DFT results

[r2SCAN] triclinic Ni2PdSe4 (P-1): plasma frequency = 3.28 eV, rms Fermi velocity = 3.73 ×10⁵ m/s, resistivity times mean free path = 18.3 ×10⁻¹⁶ Ω m², lowest plasma frequency = 2.93 eV, highest plasma frequency = 3.53 eV, resistivity times mean free path along best axis = 15.9 ×10⁻¹⁶ Ω m²
[r2SCAN] monoclinic Y2IrCu (P21/m): plasma frequency = 3.54 eV, rms Fermi velocity = 3.64 ×10⁵ m/s, resistivity times mean free path = 15.6 ×10⁻¹⁶ Ω m², lowest plasma frequency = 2.86 eV, highest plasma frequency = 4.04 eV, resistivity times mean free path along best axis = 12.3 ×10⁻¹⁶ Ω m²
[r2SCAN] orthorhombic LaCo2Al3 (Cmcm): plasma frequency = 1.77 eV, rms Fermi velocity = 2.44 ×10⁵ m/s, resistivity times mean free path = 42.4 ×10⁻¹⁶ Ω m², lowest plasma frequency = 1.04 eV, highest plasma frequency = 2.42 eV, resistivity times mean free path along best axis = 25.2 ×10⁻¹⁶ Ω m²
[r2SCAN] tetragonal TaFeNi2 (P4/mmm): plasma frequency = 3.46 eV, rms Fermi velocity = 3.53 ×10⁵ m/s, resistivity times mean free path = 17.1 ×10⁻¹⁶ Ω m², lowest plasma frequency = 3.45 eV, highest plasma frequency = 3.49 eV, resistivity times mean free path along best axis = 16.9 ×10⁻¹⁶ Ω m²
[r2SCAN] orthorhombic Ag2SbAsS4 (Imma): plasma frequency = 0.46 eV, rms Fermi velocity = 2.62 ×10⁵ m/s, resistivity times mean free path = 662 ×10⁻¹⁶ Ω m², lowest plasma frequency = 0.35 eV, highest plasma frequency = 0.59 eV, resistivity times mean free path along best axis = 435 ×10⁻¹⁶ Ω m²
[r2SCAN] orthorhombic CoNi5Ir6 (Immm): plasma frequency = 5.08 eV, rms Fermi velocity = 4.00 ×10⁵ m/s, resistivity times mean free path = 8.33 ×10⁻¹⁶ Ω m², lowest plasma frequency = 4.25 eV, highest plasma frequency = 5.57 eV, resistivity times mean free path along best axis = 7.06 ×10⁻¹⁶ Ω m²
[r2SCAN] orthorhombic MgAgAl (Pnma): plasma frequency = 5.69 eV, rms Fermi velocity = 8.99 ×10⁵ m/s, resistivity times mean free path = 14.3 ×10⁻¹⁶ Ω m², lowest plasma frequency = 5.23 eV, highest plasma frequency = 6.04 eV, resistivity times mean free path along best axis = 13.4 ×10⁻¹⁶ Ω m²
[r2SCAN] tetragonal Sr4Sn2N (I41/amd): plasma frequency = 1.66 eV, rms Fermi velocity = 3.08 ×10⁵ m/s, resistivity times mean free path = 59.1 ×10⁻¹⁶ Ω m², lowest plasma frequency = 1.17 eV, highest plasma frequency = 1.85 eV, resistivity times mean free path along best axis = 47.2 ×10⁻¹⁶ Ω m²